| formula | space group | method | mean distance d_avg of the 4 nearest atoms from the Nb site [angstrom] |
|---|---|---|---|
| monoclinic Ag3NbS2Te2 | C2, no. 5 | PBEsol | 2.465 |
| monoclinic indium niobate (InNbO4) | C2/m, no. 12 | r²SCAN | 1.899 |